According to PBE+D3(BJ), a (111)-oriented film of strontium fluoride (film thickness ~10 Å) has an electron affinity of 1.4 eV.
At the revTPSS level, the Ge$_\text{N}$ defect (site 2 of 4) in α-silicon nitride (1/16 substitution) (remark: doubtful: it includes the strain energy of another functional's geometry) shows a substitution energy of 6.8 eV.